Computed values

crystal & symmetry & case & functional & result \\
\hline
Bi2Te3 & - & freestanding sheet & DFT-LDA & CBM depth below vacuum 4.6 eV \\
Pt4Pd & C2/m, #12 & - & GGA-PBE & average DOS within approximately ±0.2 eV of the Fermi level 1.812 states/eV per atom \\